We ran r²SCAN+rVV10 on KReOBr$_4$ (C2/m, monoclinic) and found that its K 3p electron count per atom (filled states) is 6.0, its barycentre of the filled part of the K 3p band referenced to the Fermi energy is -13.36 eV, its Re 5d electron count per atom (filled states) is 4.8, its barycentre of the filled part of the Re 5d band referenced to the Fermi energy is -4.34 eV, its O 2p electron count per atom (filled states) is 4.7 and its barycentre of the filled part of the O 2p band referenced to the Fermi energy is -5.64 eV.

We ran r²SCAN+rVV10 on K₂CuHCl₆ (P2₁/c) and found that its K 3p electron count per atom (filled states) is 6.0, its normalized first moment of the occupied K 3p projected density of states about the VBM is -11.43 eV, its Cu 3d electron count per atom (filled states) is 9.3, its normalized first moment of the occupied Cu 3d projected density of states about the VBM is -2.67 eV, its H 1s electron count per atom (filled states) is 0.5 and its normalized first moment of the occupied H 1s projected density of states about the VBM is -4.79 eV.

We ran r²SCAN on La$_7$Rh$_5$In$_6$Ge$_3$ (P-6, hexagonal) and found that its Ge 4p electron count per atom (filled states) is 2.9 and its barycentre of the filled part of the Ge 4p band referenced to the Fermi energy is -2.18 eV.

We ran r²SCAN on Rh$_2$ZnAl (P4/mmm, tetragonal) and found that its Rh 4d electron count per atom (filled states) is 8.6, its barycentre of the filled part of the Rh 4d band referenced to the Fermi energy is -2.47 eV, its Zn 3d electron count per atom (filled states) is 10, its barycentre of the filled part of the Zn 3d band referenced to the Fermi energy is -6.94 eV, its Al 3p electron count per atom (filled states) is 2.1 and its barycentre of the filled part of the Al 3p band referenced to the Fermi energy is -4.04 eV.

We ran r²SCAN on La$_3$RhAg (Pnma, orthorhombic) and found that its Ag 4d electron count per atom (filled states) is 9.7 and its barycentre of the filled part of the Ag 4d band referenced to the Fermi energy is -5.08 eV.

We ran r²SCAN on Bi$_2$ZnTiO$_6$ (P4mm, tetragonal) and found that its Ti 3d electron count per atom (filled states) is 2.0, its normalized first moment of the occupied Ti 3d projected density of states about the VBM is -3.82 eV, its O 2p electron count per atom (filled states) is 5.0 and its normalized first moment of the occupied O 2p projected density of states about the VBM is -3.08 eV.

When CsK2ScI6 (R3) is calculated with r²SCAN+rVV10, the Cs 5p electron count per atom (filled states) is 6.0, the normalized first moment of the occupied Cs 5p projected density of states about the VBM is -7.22 eV, the K 3p electron count per atom (filled states) is 6.0, the normalized first moment of the occupied K 3p projected density of states about the VBM is -12.62 eV, the Sc 3d electron count per atom (filled states) is 1.6 and the I 5p electron count per atom (filled states) is 5.6.

We ran r²SCAN on V$_2$NiGe (P2$_1$/m, monoclinic) and found that its Ge 4p electron count per atom (filled states) is 3.3 and its barycentre of the filled part of the Ge 4p band referenced to the Fermi energy is -4.06 eV.